Simulation summary

With r²SCAN, we obtain for Ga(Cu) (site 2 of 3) in eta2-AlCu [C2/m] (6.67% Ga) a lattice constant a of 11.96 Å, a lattice constant b of 4.082 Å, a lattice constant c of 6.908 Å, a mean distance from the doped site to its 11 nearest neighbours of 2.631 Å and a change in volume per atom of 1.478 %.